First-principles data

orthorhombic Na$_2$HgBi (space group Cmcm), keeping the Na$_2$AuBi lattice / DFT (PBEsol) (remark: doubtful) / density of states within about 0.2 eV of the Fermi level 0.420 states/eV per atom
monoclinic Ga$_3$AlNAs$_3$ (space group Pm), +1% equibiaxial strain in (001), other strain components zero / hybrid DFT (HSE06) / energy relative to the unstrained cell 1.910 meV/atom / mean in-plane stress, positive in tension 1.808 GPa
trigonal Cd$_3$ZnS$_3$Te (space group P3m1), (0001)-plane biaxial strain: -1.5% / DFT (LDA) / energy relative to the unstrained cell 3.388 meV/atom / mean in-plane stress, positive in tension -1.473 GPa
Ti2HfVGe2 (space group P-4m2) / TPSS (remark: doubtful: it includes the strain energy of another functional's geometry) / formation energy -0.5 eV/atom
Ga2PSb (space group Cm) / PET-OMAD-S (machine-learned potential) / lowest optical phonon at the zone centre (negative if imaginary) 45.94 cm⁻¹
rhombohedral RbAgF$_2$ (space group R-3m) / DFT (PBEsol) / lowest optical phonon at the zone centre (negative if imaginary) 75.02 cm⁻¹ / mean electronic relative permittivity 2.400 / long-wavelength refractive index (mean over directions) 1.549 / birefringence (extraordinary less ordinary index) -0.027
orthorhombic MoPd$_2$ (space group Immm), keeping the TiPd$_2$ lattice / DFT (LDA) / density of states within about 0.2 eV of the Fermi level 0.751 states/eV per atom / mean Fermi velocity 3.412 10⁵ m/s
rhombohedral PdAgN$_2$ (space group R-3m), keeping the PdAgO$_2$ lattice / DFT (r2SCAN) / resistivity times mean free path, ρλ (in the basal plane) 9.665 10⁻¹⁶ Ω m² / resistivity times mean free path, ρλ (along c) 11.17 10⁻¹⁶ Ω m²